Computed values

At the hybrid DFT (HSE06) level, cubic Rb2ReI6 (Fm-3m) (remark: not the ground state) shows a largest spin moment on one atom of 2.420 μB. At the hybrid DFT (HSE06) level, trigonal AlSiO3 (P-31m) shows an electron effective mass of 1.13 electron masses. At the DFT (r2SCAN) level, a S atom occupying an O lattice site (S_O) (site 1 of 9) in monoclinic titanium(II) oxide (Pm) (1/18 substitution) shows a density of states within about 0.4 eV of the Fermi level of 0.281 states/eV per atom. At the HISS level, tetragonal GdRu4Sn6 (I-42m) shows a magnetic moment of 0.55 μB per atom. According to rev-vdW-DF2, tetragonal Ca2RhPt3Sn4 (P-4m2) has a density of states within about 0.4 eV of the Fermi level of 0.471 states/eV per atom. At the MACE-MPA-0 (machine-learned potential) level, a P atom occupying a S lattice site (P_S) (site 5 of 7) in rhombohedral Cd2Zn5S7 (R3m) (1/21 substitution) shows a substitution energy of 1.51 eV. According to rMS-RPBEl, a Sn atom occupying a Ta lattice site (Sn_Ta) (6-fold site) in hexagonal ZrTa4C3 (P63/mmc) (4.17% Sn substitution) has a density of states within about 0.4 eV of the Fermi level of 0.487 states/eV per atom. At the MS0 level, hexagonal MgCuSb (P63mc) (remark: doubtful: it includes the strain energy of another functional's geometry) shows a formation energy of -0.26 eV per atom.